DFT results

Q: What does DFT-r2SCAN give for Cs8Mg3Hg(SeO4)8·24H2O (P-1)?
A: The net spin moment is 0.00 μ_B/atom.

Q: What does r²SCAN+rVV10 give for ordered CdSe0.8S0.2 (Imm2)?
A: The K_0 is 56 GPa.

Task: estimate the DFT-r2SCAN result for the (100) surface of Ba-Rh-Sn compound Ba2Rh2Sn (C2/c).
Answer: E_surf 0.66 J m⁻²

Task: estimate the DFT-PBEsol result for a dilute Co solute in hafnium rhodium silicide HfRhSi (Pnma).
Answer: enthalpy of solution of Co substituting for Rh -0.83 eV, E_sol(Co_Rh) at the solubility limit 0.13 eV and misfit volume of substitutional cobalt on the rhodium sublattice -3.8 Å3

Task: estimate the r²SCAN+rVV10 result for the (11-21) surface of scandium ruthenium germanide ScRuGe (P-62m).
Answer: E_surf 2.07 J m⁻²

Q: What does r²SCAN+U give for a neutral vanadium vacancy (Vac_V) in iron vanadium oxide FeVO4 (Cmcm)?
A: The change in total supercell magnetisation on introducing a vacancy is 1 μB.

Q: What does DFT-r2SCAN give for the zirconium titanium nitride Zr2TiN2 (C2/m)?
A: The particle elongation (Gibbs–Wulff construction) is 1.1, the flatness of the Wulff polyhedron is 1.01, the relative area of the most exposed facet family in the Wulff construction is 32 %, the average surface energy γ_avg of the Wulff particle is 1.83 J m⁻², the formation energy ΔE_f for a 5 nm crystallite is -1.419 eV per atom and the sphericity of the Wulff shape is 0.85.

Q: What does DFT-r2SCAN give for the Zr-Re compound Zr4Re3 (P6/mmm)?
A: The calculated band-gap energy is 0.00 eV.

Q: What does r²SCAN+rVV10 give for the silver magnesium sulfide Ag6MgS4 (P4_2/nmc)?
A: The calculated band-gap energy is 0.81 eV.

Task: estimate the r²SCAN+rVV10 result for β-RhBi2.
Answer: calculated band-gap energy 0.00 eV
Experiment gives RhBi2 (phase not stated) a band gap of 0 eV (a metal, no gap).

Q: What does DFT-r2SCAN give for the (101) surface of Lu-Co-Ga compound LuCoGa (Pnma) (remark: on (101), with the saddle 0.36 eV below the gas)?
A: The E_a(NH3(g) dissociative adsorption, r2SCAN) is 0.00 eV.

Task: estimate the the study of adsorption in HSE06 (starting from r²SCAN's structures) result for the (11-20) surface of niobium ruthenium germanide Nb2Ru3Ge2 (R3m).
Answer: ΔE_ads(CO) at the HSE06 level -2.517 eV

Task: estimate the DFT-r2SCAN result for the (111) surface of La3Tb (I4/mmm).
Answer: work function Φ 3.00 eV

Q: What does DFT-r2SCAN give for the (311) surface of TlBa2SbO6 (Fm-3m)?
A: The IP is 5.64 eV.

Task: estimate the r²SCAN+D4 result for the aluminum selenide Al2Se3 (R-3m).
Answer: K_0 39 GPa

Task: estimate the DFT-r2SCAN result for the scandium oxide Sc5O6 (C2/m).
Answer: K_0 166 GPa